Simulation summary

GLLB-SC gives a nanosheet of ordered AlTe0.5S0.5 an electron effective mass m* of 0.54 mₑ.
revPBE+D3(BJ) gives monoclinic SeS2 (C2, No. 5) (remark: doubtful: it includes the strain energy of another functional's geometry) a ΔE_mix vs. P3121 Se and P3121 S of 21.55 meV atom⁻¹.
PBEsol gives GaBAl2As2Sb2 (Cm) a mean Ga–neighbor distance (4 nearest neighbors) of 2.590 Å and a mean B–neighbor distance (4 nearest neighbors) of 2.244 Å.
r2SCAN+D3(BJ) gives the (110) surface of beta-LiAl (Fd-3m) (11.2 Å film) an E_vac − E_F of 4.1 eV.
PBE gives the (010) surface of monoclinic Ga2S3 (Cc) (9.6 Å film) (remark: doubtful: it includes the strain energy of another functional's geometry) an E_surf of 0.5 J m-2.
PBEsol gives a neutral missing oxygen atom (VO) (next to 2 Hf) in tetragonal Ba2ZrHfO6 (P4/mmm, No. 123) (30 atoms per supercell, pure elements as reference) a ΔE_f of 6.8 eV.
LDA gives a nanosheet of monoclinic ordered In0.75Ga0.25S (Cm, No. 8) (1-layer-thick film) a cleavage energy of 0.2 J m-2.
r²SCAN predicts that rhombohedral CoNiSi4 (R-3m, No. 166) has an electronic density of states near the Fermi level (within about 0.4 eV) of 0.172 states/eV per atom.
PET-OMat-S (machine-learned potential) gives a neutral missing iodine atom (VI) in tetragonal TlI (I4/mmm, No. 139) ((001) biaxial strain ε = +1%, 32-atom cell, I-rich limit) a ΔE_f of 1.9 eV.
PBEsol predicts that a β-Ga2O3(1 0 0) slab (11.9 Å thick layer) has an E_surf of 0.6 J m-2.
PBEsol predicts that a neutral In vacancy in CuPt-ordered InGaAs2 (R3m) (28-atom cell) has an average nearest-neighbor outward relaxation at the defect site of -0.432 Å and a displacement d_max of the most displaced host atom of 0.511 Å.
PBE predicts that monoclinic MgCd5S3Te3 (Pm, No. 6) has a unit-cell edge length a of 7.624 Å, a unit-cell edge length b of 4.417 Å and a lattice constant c of 10.76 Å.
revPBE gives a tetragonal Zr2PdZn(1 1 0) slab (P4/mmm, No. 123) (9.5 Å thick layer) (remark: doubtful: it includes the strain energy of another functional's geometry) an E_surf of 1.4 J m-2.
PET-MAD-S 1.6 (machine-learned potential) gives zinc on the germanium site (ZnGe) in tetragonal LaCu2Ge2 (I4/mmm, No. 139) (1-in-10 replacement) a substitution energy E_sub of 0.7 eV.
PBE predicts that a trigonal Ga3AsSb2(11-20) slab (P3m1, No. 156) (6.3 Å thick layer) has a conduction band minimum below the vacuum level of 4.5 eV.
PBE gives a hexagonal diamond Si(11-20) slab (5.7 Å thick hydrogen-passivated film) a conduction band minimum below the vacuum level of 3.0 eV.